First-principles data

HSE06 run on CaIrO3-type ferric oxide finished: site magnetic moment (max.) = 3.97 μ_B, volume magnetization μ0M = 0.00 T, energy advantage of parallel spin alignment over the best alternative arrangement = -147 meV per magnetic atom [measured: Fe2O3 (α, corundum, R-3c): ordered moment = 5 μB (for Fe); Fe2O3 (γ, Fd-3m): saturation magnetisation = 0.5 T (powder, single-domain recording particles)]
r2SCAN run on C2 Ce1 Ta1 (space group Pnma, No. 62) finished: magnetization M = 0.00 μB per atom
r²SCAN+rVV10 run on Pd1 Te5 (space group P2/m, No. 10) finished: computed band-gap energy = 0.00 eV
r2SCAN run on ThTaN3 (space group Pnma), (100) surface finished: ionization potential = 4.86 eV